First-principles data

## Fe5Pt4Ni7 in No. 47
r2SCAN meta-GGA results
density of states within about 0.4 eV of the Fermi level: 0.635 states/eV per atom
spin polarisation near the Fermi level: -58.89 %
largest spin moment on one atom: 3.372 μB

## MnCo2Al in Fm-3m, Ni substituting for Co, 25% Ni
r2SCAN meta-GGA results
density of states within about 0.4 eV of the Fermi level: 0.413 states/eV per atom
spin polarisation near the Fermi level: 48.79 %
net spin moment of the cell: 9.031 μB
largest spin moment on one atom: 3.014 μB

## eta-Nb3Cr3C, vanadium dopant on a Cr site (6-fold site), substituted fraction x = 1/12
HSE06 hybrid DFT results
remark: doubtful: the average over energy may be far from the value at the Fermi level itself, and can even change the other way
density of states within about 0.4 eV of the Fermi level: 0.375 states/eV per atom

## rocksalt YS in No. 225, Se dopant on a S site, doped with 12.5% selenium
r2SCAN meta-GGA results
density of states within about 0.4 eV of the Fermi level: 0.415 states/eV per atom

## Ca2Pd4ZnSb3 in No. 115, neutral missing Pd atom (site 1 of 3), 30-site supercell
DFT (PBEsol) results
density of states within about 0.4 eV of the Fermi level: 0.456 states/eV per atom

## paramontroseite VO2, Mn dopant on a vanadium site, doped with 12.5% manganese
DFT (PBEsol) results
density of states within about 0.4 eV of the Fermi level: 0.519 states/eV per atom
spin polarisation near the Fermi level: 68.62 %
net spin moment of the cell: 9.999 μB
largest spin moment on one atom: 2.860 μB

## Y3Se2 in No. 164, S dopant on a Se site, substituted fraction x = 1/14
HSE06 hybrid DFT results
density of states within about 0.4 eV of the Fermi level: 0.580 states/eV per atom

## Ir3Pt in No. 123, Ni dopant on a Pt site, substituted fraction x = 1/8
r2SCAN+rVV10 results
density of states within about 0.4 eV of the Fermi level: 1.024 states/eV per atom

## Zr3InCN in No. 164
DFT (PBEsol) results
density of states within about 0.4 eV of the Fermi level: 0.363 states/eV per atom

## Hf2VS3Se3 in P1, neutral S-on-Hf antisite (next to 4 S and 2 Se), 36-atom cell
r2SCAN+D3(BJ) results
density of states within about 0.4 eV of the Fermi level: 0.250 states/eV per atom
spin polarisation near the Fermi level: 72.73 %
net spin moment of the cell: 4.029 μB
largest spin moment on one atom: 1.427 μB

## A15 Mo3Ge in Pm-3n
SG4 results
density of states within about 0.4 eV of the Fermi level: 0.510 states/eV per atom

## Zr3W3Al2C4 in No. 164
r2SCAN+rVV10 results
density of states within about 0.4 eV of the Fermi level: 0.352 states/eV per atom